Calculated properties

We ran r2SCAN with HSE06 band edges on interstitial F in α-quartz SiO2 [P3221] (remark: a lower state may be missing) and found that its lowest stable charge state is -1 e. We ran r2SCAN+rVV10 with PBEsol's Born charges and ε∞ on perovskite SrHfO3 with 1 Hf vacancy and 2 O vacancies in 8 formula units (lowest arrangement found, stress-free, space group P1, pseudocubic axes a ≤ b ≤ c, single domain at 0 K and fixed strain) (remark: this method missed its lab check) and found that its smallest principal component of the static permittivity tensor is 21.1, its intermediate principal value of the static permittivity tensor is 21.2 and its largest principal static dielectric constant is 25.0. When an O atom (bonded to 3 In and 1 Zn at 1.89 to 2.44 Å) in amorphous In-Ga-Zn oxide (In:Ga:Zn = 3:2:1) (defect-free, quenched sample 2) is calculated with LAK on r2SCAN geometries (remark: such values missed their lab check; a learned potential made the glass), the ¹⁷O NMR quadrupolar coupling parameter C_Q is 3.64 MHz. We ran scalar-relativistic Hartree-Fock on the Zn + Ga system (two neutral atoms in free space) (lowest electronic state found, head-on collision, by centre-of-mass energy) (remark: not checked against measurements) and found that its r_min at 1 eV is 2.200 Å, its r_min at 3 eV is 1.895 Å, its r_min at 10 eV is 1.543 Å, its r_min at 30 eV is 1.265 Å, its r_min at 100 eV is 1.005 Å and its r_min at 300 eV is 0.788 Å.